{"formula": "(010) ZnAu2F8 surface", "sg": "#14", "case": "F-terminated, with AuF2 (out of AuF3), F (out of AuF3) and Zn beneath, from the bulk band edges", "xc": "r²SCAN", "ionization energy [eV]": 8.80}
{"formula": "Ga0.75P0.25N", "sg": "#186", "case": "statistically disordered mixed crystal", "xc": "HSE", "remark": "The cell didn't keep the structure that is given, since its atoms moved up to 1.6 Å from their sites, so its values are those of a distorted form", "calculated band gap [eV]": 1.49}